La-doped β-Ga₂O₃ (C2/m, 4.17% of Ga sites substituted, 1.6×10²¹ cm⁻³), neutral dopants periodically arranged on Cs sites with 6-fold oxygen coordination, undoped lattice constants from r2SCAN, SOC omitted by HSE06 on r2SCAN geometries (remark: not checked against measurements) → computed mean in-gap impurity-band position ⟨EIB⟩ − E_VBM 0.12 eV, computed onset of the in-gap impurity band (VBM set to zero) 0.06 eV, computed upper limit of the impurity-induced band of gap states above the valence band maximum (VBM) 0.15 eV, electron filling of the in-gap dopant band 100 %, percentage lanthanum character of the dopant-induced band in the gap 6 %, contribution from the neighbours of La to the impurity band in the band gap 52 %
4H-SiC (P63mc) with a substitutional Bi concentration of 1.0×10²¹/cm³ (2.08% of C lattice sites), r2SCAN cell dimensions of the dopant-free crystal, periodic neutral dopants, h site 4-fold coordinated by Si, local point group 3m, spin-orbit effects excluded by r2SCAN meta-GGA (remark: not checked against measurements; another form is close in energy, and other methods may prefer it; the valence band edge is ill-defined) → computed mean in-gap impurity-band position ⟨EIB⟩ − E_VBM 0.20 eV, computed onset of the in-gap impurity band (VBM set to zero) -0.03 eV, computed upper limit of the impurity-induced band of gap states above the valence band maximum (VBM) 0.41 eV, electron filling of the in-gap dopant band 100 %, percentage bismuth character of the dopant-induced band in the gap 27 %, contribution from the neighbours of Bi to the impurity band in the band gap 13 %
F-43m GaAs host with oxygen incorporated at 1.56% of the arsenic lattice positions (3.4×10²⁰ cm⁻³), periodic neutral impurities, r2SCAN lattice of the undoped host, spin-orbit coupling neglected by r2SCAN meta-GGA (remark: not checked against measurements) → computed mean in-gap impurity-band position ⟨EIB⟩ − E_VBM 0.79 eV, computed onset of the in-gap impurity band (VBM set to zero) 0.16 eV, computed upper limit of the impurity-induced band of gap states above the valence band maximum (VBM) 0.95 eV, electron filling of the in-gap dopant band 50 %, percentage oxygen character of the dopant-induced band in the gap 7 %, contribution from the neighbours of O to the impurity band in the band gap 33 %
Si-substituted In₂O₃ (Ia-3, 6.25% of the In sublattice, dopant concentration 1.9×10²¹ cm⁻³), neutral dopant in a periodic supercell, site coordinated by 6 O, undoped r2SCAN lattice parameters, site symmetry -3, without SOC by HSE06 on r2SCAN geometries (remark: not checked against measurements; another form is close in energy, and other methods may prefer it) → computed mean in-gap impurity-band position ⟨EIB⟩ − E_VBM 0.06 eV, computed onset of the in-gap impurity band (VBM set to zero) 0.00 eV, computed upper limit of the impurity-induced band of gap states above the valence band maximum (VBM) 0.11 eV, electron filling of the in-gap dopant band 100 %, percentage silicon character of the dopant-induced band in the gap 0.0 %, contribution from the neighbours of Si to the impurity band in the band gap 54 %
ZnO (P63mc) with Sb on 6.25% of the Zn sites (2.6×10²¹ cm⁻³), periodic array of neutral dopants, at the undoped r2SCAN lattice, site symmetry 1, no spin-orbit coupling by r2SCAN meta-GGA (remark: not checked against measurements; another form is close in energy, and other methods may prefer it) → computed mean in-gap impurity-band position ⟨EIB⟩ − E_VBM 0.21 eV, computed onset of the in-gap impurity band (VBM set to zero) 0.02 eV, computed upper limit of the impurity-induced band of gap states above the valence band maximum (VBM) 0.40 eV, electron filling of the in-gap dopant band 100 %, percentage antimony character of the dopant-induced band in the gap 20 %, contribution from the neighbours of Sb to the impurity band in the band gap 54 %
heavily bismuth-doped 3C-SiC (F-43m, doping concentration 1.8×10²¹ cm⁻³, 3.7% C-site substitution), periodic neutral impurities, r2SCAN lattice of the undoped host, spin-orbit coupling neglected by LAK on r2SCAN geometries (remark: not checked against measurements; the valence band edge is ill-defined) → computed mean in-gap impurity-band position ⟨EIB⟩ − E_VBM 0.68 eV, computed onset of the in-gap impurity band (VBM set to zero) 0.27 eV, computed upper limit of the impurity-induced band of gap states above the valence band maximum (VBM) 1.07 eV, electron filling of the in-gap dopant band 100 %, percentage bismuth character of the dopant-induced band in the gap 31 %, contribution from the neighbours of Bi to the impurity band in the band gap 16 %
crystalline InGaZnO₄ (R3m) containing 7.7×10²⁰ cm⁻³ of substitutional Sb on 6.25% of the Zn positions, periodically doped crystal, Ga and Zn segregated by layer, neutral dopants in a Cs configuration, cell held at the pristine r2SCAN size and shape, no spin-orbit interaction by LAK on r2SCAN geometries (remark: not checked against measurements) → computed mean in-gap impurity-band position ⟨EIB⟩ − E_VBM 1.36 eV, computed onset of the in-gap impurity band (VBM set to zero) 1.16 eV, computed upper limit of the impurity-induced band of gap states above the valence band maximum (VBM) 1.40 eV, electron filling of the in-gap dopant band 100 %, percentage antimony character of the dopant-induced band in the gap 30 %, contribution from the neighbours of Sb to the impurity band in the band gap 47 %
2H-WSe2 (P63/mmc) with N on 6.25% of the Se sites (2.0×10²¹ cm⁻³), bulk layered crystal, periodic array of neutral dopants, at the undoped r2SCAN+rVV10 lattice, no spin-orbit coupling by TASK on r2SCAN+rVV10 geometries (remark: not checked against measurements; its carriers are neither clearly free nor bound; the valence band edge is ill-defined) → computed mean in-gap impurity-band position ⟨EIB⟩ − E_VBM 0.11 eV, computed onset of the in-gap impurity band (VBM set to zero) -0.38 eV, computed upper limit of the impurity-induced band of gap states above the valence band maximum (VBM) 1.14 eV, electron filling of the in-gap dopant band 50 %, percentage nitrogen character of the dopant-induced band in the gap 10 %, contribution from the neighbours of N to the impurity band in the band gap 62 %
Sb-substituted In₂O₃ (Ia-3, 6.25% of the In sublattice, dopant concentration 1.9×10²¹ cm⁻³), ordered neutral dopants, site CN = 6 (O neighbors), undoped-host lattice (r2SCAN), w/o SOC by r2SCAN meta-GGA (remark: not checked against measurements) → computed mean in-gap impurity-band position ⟨EIB⟩ − E_VBM 2.03 eV, computed onset of the in-gap impurity band (VBM set to zero) 1.11 eV, computed upper limit of the impurity-induced band of gap states above the valence band maximum (VBM) 2.26 eV, electron filling of the in-gap dopant band 100 %, percentage antimony character of the dopant-induced band in the gap 28 %, contribution from the neighbours of Sb to the impurity band in the band gap 46 %